orthorhombic SnO2 [Pbca, #61] was studied in HSEsol, where its net magnetization equals 0.00 Bohr magnetons per atom. cubic ThCu4Cd [F-43m, #216] was studied in r²SCAN, where its net magnetization equals 0.00 Bohr magnetons per atom. Within r²SCAN, tetragonal CsTb3Ni2Cu6Si6As2 [P-4m2, #115] (remark: 4f moments left out) is found to have a net magnetization of 0.00 Bohr magnetons per atom. orthorhombic MoGe2 was studied in r²SCAN, where its net magnetization equals 0.00 Bohr magnetons per atom.